- PdCaCs2F6 [I4/mmm, #139]: r2SCAN density 4.60 g/cm³, energy above competing phases 50 meV/atom, cohesive energy 4.17 eV/atom
- VCrFe2O6 [R3, #146]: r2SCAN lead of parallel spins over the best other order -214 meV per magnetic atom
- Mn3AlN [Pm-3m]: r2SCAN net moment 0.00 μB/atom
- Al2AcLaO6 [I4/mmm, #139]: HSE06 calculated band gap 5.19 eV